DFT results

Calculations on ordered Sn2ZnS1.5Se1.5 (#156) with LDA yield a volume of 27.8 Å³/atom.
With GGA-PBEsol, we obtain for Hf3Zn (P4/mmm) a resistivity times mean free path, ρλ (mean over directions) of 10.26 10⁻¹⁶ Ω m², a resistivity times mean free path, ρλ (in the basal plane) of 8.341 10⁻¹⁶ Ω m², a resistivity times mean free path, ρλ (along c) of 19.04 10⁻¹⁶ Ω m², a Poisson's ratio (Hill average) of 0.303, a longitudinal speed of sound in a polycrystal of 3.817 km/s and a transverse speed of sound in a polycrystal of 2.030 km/s.
With WC, we obtain for BaPt2Zn3 (P6/mmm) a density of states within about 0.2 eV of the Fermi level of 0.384 states/eV per atom.
With MACE-MPA-0 (machine-learned potential), we obtain for Nb2Zn (P4/nmm) a shear modulus (Hill average) of 37.78 GPa, a Young's modulus (Hill average) of 103.8 GPa, an elastic constant C11 of 200.3 GPa, an elastic constant C12 of 120.8 GPa, an elastic constant C13 of 100.7 GPa and an elastic constant C33 of 194.4 GPa.
Calculations on NaCdPSe4 (#82) with mBJ yield a theoretical smallest direct gap of 2.982 eV.
With GGA-PBEsol, we obtain for Cu2In3 (#164) a lowest optical phonon at the zone centre (negative if imaginary) of 68.31 cm⁻¹.
Calculations on tin(II) bromide (SnBr2) (#12) with LDA yield a volume of 29.2 Å³/atom.
With BEEF-vdW, we obtain for TiIr2Ga (#123) a volume of 14.8 Å³/atom.
With r²SCAN, we obtain for AlInSi2O7 (C2) a formation energy of -2.84 eV/atom.
With GGA-PBEsol, we obtain for ordered In0.2Ga0.8P0.8Sb0.2 (#8) a volume of 22.6 Å³/atom.
With AM05, we obtain for PdNiAuIn (#47) (biaxial ε_∥ = -1%, (001) plane) (remark: doubtful) a mean Fermi velocity of 4.103 10⁵ m/s.
With r2SCAN+rVV10, we obtain for germanium diiodide (GeI2) (#156) (remark: without LO-TO splitting) a highest zone-center phonon of 188 cm-1.